Simulation summary

## Ni5Pd2Fe in No. 139, (100)-oriented surface, 5.5 Å thick layer
PBEsol results
work function φ: 4.97 eV

## BaCaZn in I4mm, (110) surface, 13.6 Å film
r2SCAN results
work function φ: 2.58 eV

## fcc Pt, (311)-oriented surface, 3.5 Å thick layer
r2SCAN+SOC results
work function φ: 5.33 eV
experiment: Pt (Fm-3m): work function 5.3 eV (in vacuum)

## VTi3C2N2 in No. 8, (010)-oriented surface, 7.4 Å thick layer
HISS results
work function φ: 3.58 eV

## Al4NiSc2Si2, (001)-cut slab, thickness: approx. 9 Å, indexing: ordered cell, substitution: Lu for outermost Sc
r2SCAN results
remark: doubtful
work function φ: 2.83 eV

## Cu2Ni5Ti in No. 139, (100)-oriented surface, 7.2 Å thick layer
r2SCAN+rVV10 results
work function φ: 4.70 eV

## Sn6Ru4Ca in No. 121, (001)-oriented surface, 4.9 Å thick layer
HSE06 results
work function φ: 4.49 eV

## Sb6S4Se2Te3, neutral Sb-on-S antisite (site 3 of 4) in a sheet, supercell of 30 atoms
r2SCAN results
remark: doubtful
work function φ: 5.04 eV

## MnNi2Zn in Fm-3m, (110) surface, 6.0 Å film
r2SCAN results
work function φ: 4.55 eV

## Sc3PtGa2Al3 in P-62m, (10-10) surface, 5.8 Å film
PBEsol results
work function φ: 3.69 eV

## Pd2Pt2Sr2P3 in No. 119, (100)-oriented surface, 4.2 Å thick layer
r2SCAN results
work function φ: 3.85 eV

## SrMgAg2In2 in P-3m1, (10-10) surface, 12.3 Å film
HSE06 results
work function φ: 4.08 eV

## RhV in No. 65, (100)-oriented surface, 11.5 Å thick layer
r2SCAN results
work function φ: 4.58 eV

## RhPtLaGe2, (100)-cut slab, thickness: approx. 8 Å, indexing: ordered cell, substitution: Ni for outermost Pt
HSE06 results
work function φ: 3.94 eV

## Cu6Ag in No. 71, (010)-oriented surface, 5.2 Å thick layer
PBEsol results
work function φ: 4.57 eV

## IrPtNi3Al5 in P4mm, (110) surface, 8.2 Å film
HSEsol results
work function φ: 4.94 eV

## In4ZnCa5, (110)-cut slab, thickness ≈ 8 Å, Cd substituted for the outermost In
HSE06 results
work function φ: 3.23 eV

## Ga3NiLa in No. 119, (100)-oriented surface, 4.2 Å thick layer
r2SCAN results
work function φ: 4.03 eV

## In2Cu3 in No. 164, (0001)-oriented surface, 5.4 Å thick layer
r2SCAN results
work function φ: 4.30 eV

## NiZn2Al6 in P-62m, (10-10) surface, 6.0 Å film
r2SCAN results
work function φ: 4.52 eV

## ZnAgSc4 in No. 123, (101)-oriented surface, 9.4 Å thick layer
HSE06 results
work function φ: 3.09 eV

## Rb3As2 in No. 15, (110)-oriented surface, 6.3 Å thick layer
N12 results
work function φ: 1.54 eV

## rutile WO2 in No. 136, (101)-oriented surface, 9.4 Å thick layer
r2SCAN results
work function φ: 3.86 eV
experiment: WO2 (P21/c): work function 4.95 eV

## TiTa4W5 in P4/mmm, (110) surface, 6.8 Å film
r2SCAN+SOC results
work function φ: 4.88 eV

## FeSn4 in P4/mcc, (101) surface, 6.4 Å film
PBEsol results
work function φ: 4.16 eV

## ZnPt2Ge2, (11-20)-cut slab, with a thickness of about 9 Å, orientation given in the ordered crystal's own axes
r2SCAN results
work function φ: 4.55 eV

## ZnRhCa in No. 62, (110)-oriented surface, 11.1 Å thick layer
LDA results
work function φ: 2.75 eV

## Ni5SiSe2 in No. 139, nanosheet, 1 monolayer
HSEsol results
work function φ: 4.94 eV

## ZrNb2N in P4/nmm, (100) surface, 4.9 Å film
HSE06 results
work function φ: 3.32 eV

## In4CuAg2 in No. 12, (110)-oriented surface, 12.2 Å thick layer
PBEsol results
work function φ: 4.10 eV

## Fe2CaSi2 in No. 139, (101)-oriented surface, 7.2 Å thick layer
HSE12s results
remark: doubtful
work function φ: 4.49 eV

## Ni2CoVSi5 in No. 44, (100)-oriented surface, 3.8 Å thick layer
LDA results
remark: doubtful
work function φ: 4.70 eV